DFT results

Task: estimate the rev-vdW-DF2 result for a 5-layer WS2 slab with the stacking sequence AbA BcB AbA BaB AcA (site order: bottom to top, uppercase = anion) (remark: not checked against measurements).
Answer: spacing between the facing atomic planes of layers 1 and 2 (from the bottom) 3.051 Å, spacing between the facing atomic planes of layers 2 and 3 (from the bottom) 3.050 Å, spacing between the facing atomic planes of layers 3 and 4 (from the bottom) 3.056 Å and spacing between the facing atomic planes of layers 4 and 5 (from the bottom) 3.051 Å